First-principles data

When Ru2NiPtGeSi3 (space group Pm, #6) (superlattice with 1/1 periodicity) is calculated with revPBE (remark: doubtful: it includes the strain energy of another functional's geometry), the ΔHf is -0.5 eV atom⁻¹. When HfTiNbN3 (space group P3m1, #156) is calculated with PET-OMAD-S (machine-learned potential), the C44 is 196.1 GPa, the highest Gamma-point phonon wavenumber of the calculated cell is 571.3 cm^-1, the polycrystalline Poisson's ratio ν (Hill average) is 0.279, the longitudinal acoustic velocity (polycrystalline average) is 6.984 km s⁻¹, the vt (polycrystal) is 3.870 km s⁻¹ and the ΘD (elastic) is 587.7 K.